According to transition-state theory on rev-vdW-DF2//r²SCAN+rVV10, CF3C2H4SH adsorbed on amorphous Si₃N₄ with 4.3 NH₂ and 4.3 NH per 100 Å² of surface (1.16 nm² supercell) (remark: not checked against measurements; one patch of a glass that a learned potential made; the slab has a lower form) has an Arrhenius Ea for molecular desorption at 250 °C of 0.62 eV, a log10 k_des (k_des in s⁻¹) for desorption of the intact molecule at 150 °C of 10.1, a log10 k_des (k_des in s⁻¹) for desorption of the intact molecule at 250 °C of 11.6 and a log10 k_des (k_des in s⁻¹) for desorption of the intact molecule at 350 °C of 12.5.